Simulation summary

Task: estimate the r2SCAN+rVV10 result for Mg6SnBi2 in Immm, orthorhombic.
Answer: unscreened free-carrier plasma energy ħω_p 4.74 eV, minimum unscreened plasma energy over polarizations 2.86 eV, lowest plasmon energy 11.70 eV, solar absorptivity of the opaque material 50 %, daylight transmittance of a 10 nm film 32 % and hyperbolic bandwidth 0.48 eV

Q: What does r2SCAN+U give for CoPd2F9 in C2, monoclinic?
A: The spin splitting between the valence band edges is 1.12 eV and the opposite-spin conduction band edge above the CBM is 0.32 eV.

Q: What does DFT-r2SCAN give for Nb3Au2 in I4/mmm, tetragonal?
A: The L* is 82, the colour parameter a* is 0.00, the CIE 1976 b* coordinate is 7 and the chroma C* is 7.

Task: estimate the r2SCAN+rVV10 result for TlCdPS4 in P21/m, monoclinic.
Answer: shortest P–S bond length 2.02 angstrom, shortest Cd–S bond length 2.60 angstrom and shortest Tl–S bond length 3.15 angstrom